Calculated properties

When the reaction of adsorbed WF6 with adsorbed Si(CH3)3 to form adsorbed WF5 and SiF(CH3)3 on W(110) is calculated with r²SCAN+rVV10//rev-vdW-DF2 (remark: this method puts whole depositions too far uphill; an adsorbed state has a lower form, perhaps behind a barrier), the reaction energy relative to isolated adsorbed species, without coadsorbate interactions is -1.47 eV.